DFT results

Compound	Space group	System	Functional	Remark	Result
bond scission of adsorbed SiHOH that gives SiOH* and H* on ruthenium (10-11)	-	-	RPBE//rev-vdW-DF2	-	activation energy (Ea) relative to the adsorbed reactant state 0.02 eV
amorphous In-Ga-Zn oxide (In:Ga:Zn = 10:1:1)	-	O atom (neighbours In at 2.09 Å (which has 5 O), In at 2.13 Å (4 O), Zn at 2.17 Å (4 O), In at 2.39 Å (5 O); 1.39 Å from the defect) at an O vacancy (charge +2; the missing O was bonded to 4 In; nearest metals In at 2.1 Å, In at 2.4 Å, In at 2.6 Å, In at 2.6 Å and Zn at 3.4 Å)	r2SCAN with a full core hole	such values missed their lab check; a learned potential made the glass	ΔE_onset (O K-edge XAS, relative to the same atom without the defect) -0.04 eV; O K-edge XAS centroid shift vs. the same atom in the defect-free structure -0.87 eV
zincblende InAs	-	substitutional silicon impurity at the arsenic site, 1E20 defects/cc, defect charge -1, free-carrier scattering off	HSE06 (partly with r2SCAN force constants) + T-matrix and Boltzmann transport	the same calculation in r2SCAN missed its lab check on dopants that give free carriers; the defect's scattering is probably a little low	phonon thermal conductivity at room temperature with defect-induced force-constant changes but no mass difference 24.9 W/m-K
ZnEt2 adsorbed on bare wurtzite ZnO(10-10)	-	coverage 0.54 per nm², reacted: split into ZnC2H5 (on O) and C2H5 (on Zn), 1 Zn-C bond opened	RPBE-D3//r2SCAN+rVV10	not checked against measurements; other products may be lower	adsorption energy with surface reaction, referenced to the gas-phase molecule (exothermic negative) -1.75 eV
a 4-layer stack of WS2 in AbA CaC AcA CbC stacking	-	sites lettered from the bottom, anions in capitals	rev-vdW-DF2 with spin-orbit coupling	not checked against measurements	share of the CBM partial charge density in layer 1 from the bottom 12 %; share of the CBM partial charge density in layer 2 from the bottom 38 %; share of the CBM partial charge density in layer 3 from the bottom 38 %; share of the CBM partial charge density in layer 4 from the bottom 12 %
bare copper(111)	-	bis(dimethylamino)dimethylsilane adsorbed, slab cell with a surface area of 0.88 nm²	r2SCAN+rVV10	-	shortest distance from the molecule's N to the surface's Cu 2.35 Å; maximum relative elongation of the molecule's Si–N bonds on adsorption 3 %; Bader net charge of the adsorbate 0.01 e
quartz (SiO2)	P3221	substitutional carbon impurity at the silicon site, charge 0, C2 symmetry, local vibrational mode: the 3rd highest of 6, in a phonon gap	DFT-r2SCAN	its lab check passed, but had no case like this	harmonic vibrational frequency shift on substituting ¹³C for the defect's ¹²C -18.0 cm⁻¹
gas-phase negative ion formation via e⁻ + CH2FCF3 → CF3CHF⁻ + H	-	parent molecule: 1,1,1,2-tetrafluoroethane	B2GP-PLYP-D3(BJ)//ωB97X-D3(BJ)	not checked against measurements	thermodynamic energy threshold E_thr at 0 K 2.83 eV
first transition state in the aqueous cleavage of the Ge-O bond of GeH(GeH3)2-OH (a cluster model of germanium) by HF2⁻	-	3 further explicit waters, etchant at 1 mol/L, associative path; at this point: Ge-F forms and 2 H transfers	B3LYP-D4/C-PCM	-	Ge(central)–O(leaving) bond length 1.895 Å; absolute value of the imaginary frequency 397 cm⁻¹; length of the forming Ge–F bond 2.629 Å; angle of the bond being formed to the leaving-group bond 169 deg
adsorbed AlCl on Rh(211)	-	-	optB88-vdW//rev-vdW-DF2	the same calculation in rev-vdW-DF2 missed its lab check on binding energies	adsorption free energy in the harmonic approximation at 200 °C and 10 Pa -2.78 eV; adsorption free energy in the harmonic approximation at 300 °C and 10 Pa -2.54 eV; adsorption free energy in the harmonic approximation at 400 °C and 10 Pa -2.31 eV
amorphous InGaZnO4	-	O atom (bonded to 1 In and 2 Ga; 3.96 Å from the defect) at interstitial H (charge -1; as H on metal; nearest metals Zn at 1.6 Å, In at 2.1 Å, Zn at 2.8 Å, In at 3.0 Å and Ga at 3.3 Å)	DFT-r2SCAN	such values missed their lab check; a learned potential made the glass; usually not the lowest form at this charge	¹⁷O QCC (C_Q) -3.77 MHz; quadrupole asymmetry parameter η 0.89
an interstitial N2 molecule in amorphous In-Ga-Zn oxide (In:Ga:Zn = 1:1:4)	-	at a site beside a void where it rests at charge 0 as an N2 molecule, with N bonded to no metal, and N bonded to Zn at 2.30 Å, Fermi level at the conduction band minimum, against N2 gas	DFT-r2SCAN	a learned potential made the glass; not checked against measurements; without dispersion; one site in one model	E_f (q = 0) 0.57 eV
NH3 adlayer/C49-TiSi2(021) (Si-terminated, a < c < b)	-	lateral cell area: 1.36 nm²	rev-vdW-DF2	not checked against measurements; at best metastable in rev-vdW-DF2	average E_ads at 5.2 adsorbates/nm², negative for exothermic adsorption -0.39 eV
free-standing (111) slab of nonpolar orthorhombic (Pbcn) HfO2 with 8 cation layers	-	bare slab, Miller indices for a 4.9 × 5.7 × 5.2 Å cell	PBEsol on r2SCAN+rVV10 geometries	not checked against measurements	surface energy σ (mean of both faces) 1.4 J/m2; E_rel (reference: bulk monoclinic P21/c) 390.5 meV per cation; energy of the parent bulk crystal relative to the bulk monoclinic (P21/c) phase 133.1 meV per cation; absolute difference in E_vac between the top and bottom surfaces 0.00 eV
anatase TiO2 with 1 Y for Ti and 1 interstitial Li in 8 formula units	-	lowest arrangement found, stress-free	DFT-PBEsol	the same calculation in r2SCAN+rVV10 missed its lab check; these methods wrongly put other TiO2 phases below rutile	ΔE vs. rutile -73.0 meV per formula unit
interstitial C in a stack of amorphous HfO2 between Ru(0001) electrodes	-	1.0 Å from the electrode's outer plane at interface 1, 10.5×10¹³ per cm²	LAK	one site in one model; only its sign was checked against measurements	change in electron barrier height, ΔΦB,n (positive = higher EWF) 0.11 eV
ZrHfO4	Pc	substitutional cobalt impurity at the hafnium site, total spin moment of 2 μB in the +1 charge state and 3 μB in the 0 charge state, with a metastable structure in the 0 charge state	DD-r2SCAN	the same atoms are lower as another defect; the host also self-traps holes; such values missed their lab check	E_abs for hole photoemission to the valence band from q = +1 (vertical) 2.36 eV
amorphous In-Zn oxide (In:Zn = 1:2)	-	In atom (neighbours O at 2.13, 2.14, 2.14, 2.21, 2.21 and 2.51 Å; nearest metal Zn at 3.14 Å; 4.32 Å from the defect) at interstitial H (charge 0; as H on metal; nearest metals Zn at 1.7 Å, Zn at 1.8 Å, Zn at 2.9 Å, In at 3.1 Å and Zn at 3.2 Å)	DFT-r2SCAN	a learned potential made the glass; this form is never the stable one in HSE06	site-projected s spin magnetisation (PAW sphere) -0.001 electrons; p spin population ρp inside the atom's PAW sphere -0.001 electrons; d contribution to the atomic spin moment inside the PAW sphere 0.001 electrons
Si–O bond cleavage in SiF3-OPO(OH)2 (a cluster model of phosphosilicate glass) by HF2⁻ in aqueous solution	-	3 additional explicit water molecules, 1 M etchant, associative mechanism	r2SCAN-D4/SMD//B3LYP-D4	this method missed its lab check	ΔGRC relative to isolated reactants (T = 25 °C) -31.3 kJ mol⁻¹; Gibbs free energy of the first transition state (Si-O bond formation and H transfer) relative to the separated reactants at 25 °C -21.8 kJ mol⁻¹; free energy of intermediate 1 (adduct) at 25 °C with respect to the separated reactants -52.3 kJ mol⁻¹; G(TS2, 2 H transfers) − G(separated reactants) at 25 °C -47.5 kJ mol⁻¹; ΔG of the second intermediate vs. separated reactants (adduct, 25 °C) -58.5 kJ mol⁻¹; ΔG of TS3 vs. separated reactants (Si-F bond forming, 3 H transfers, 25 °C) -47.3 kJ mol⁻¹
Al2O3/As-terminated In0.5Ga0.5As(001)	-	O atom (bonded to 2 Al at 1.71 to 1.76 Å with an angle of 150°; 2.1 Å into the amorphous Al2O3 from the interface) in a stack	r2SCAN ΔSCF on HSE06 geometries	atoms' shifts narrowly missed their lab check; one small model of the interface; the alloy is an ordered stand-in	O 1s binding energy shift relative to the average inside the amorphous Al2O3 -1.75 eV
gas-phase addition reaction of MoOCl3 with H2O giving Mo(OH)2Cl3	-	-	ωB97M-V//ωB97X-D3(BJ)	not checked against measurements	activation enthalpy at 298 K relative to the separated reactants on the doublet surface 77.8 kJ mol⁻¹
zinc cluster (n = 4) on a monolayer WSe2 support	-	before reaction with the surface	HSE06+D3(BJ)//r2SCAN+rVV10	the same calculation in r2SCAN+rVV10 missed its lab check	energy of the heaped or upright form less the flat-lying form 0.00 eV
two-atom system of uncharged F and Ca in free space	-	μ < 0 if Ca is δ−, lowest-energy electronic solution found	scalar-relativistic r2SCAN	-	net electric dipole at a pair distance of 0.4 Å 0.88 D; net electric dipole at a pair distance of 0.45 Å 0.80 D; net electric dipole at a pair distance of 0.5 Å 0.45 D; net electric dipole at a pair distance of 0.6 Å 0.60 D; net electric dipole at a pair distance of 0.7 Å 0.98 D; net electric dipole at a pair distance of 0.8 Å -0.24 D
bare Co(0001) versus amorphous SiO2 with 4.1 OH per nm²	-	initial uptake of Hf(NO3)4 with no inhibitor, precursor at 10 Pa	transition-state theory on r2SCAN+rVV10 (no better than guessing on published processes)	this method missed its lab check on sticking probabilities; first steps on ideal surfaces, not a film's selectivity; one patch of a glass that a learned potential made; the slab has a lower form; this approach missed its lab check on selectivity; uptake on Co(0001) may be too high	orders of magnitude by which uptake on Co(0001) is faster than on SiO2 at 250 °C 2.6; orders of magnitude by which uptake on Co(0001) is faster than on SiO2 at 350 °C 3.2